Crystal	Functional	Ti-Cl distance in the transition state (breaking bond) [Å]	Magnitude of the transition state's imaginary frequency (rigid slab) [cm-1]	Net Bader charge on the adsorbate in the transition state [e]	Zero-point correction to the forward barrier [eV]
the reaction Ti(N(CH3)2)Cl2* → Ti(N(CH3)2)Cl* + Cl* on Si-terminated C49-TiSi2(021) (axes a < c < b)	rev-vdW-DF2	2.88	48	-0.56	-0.01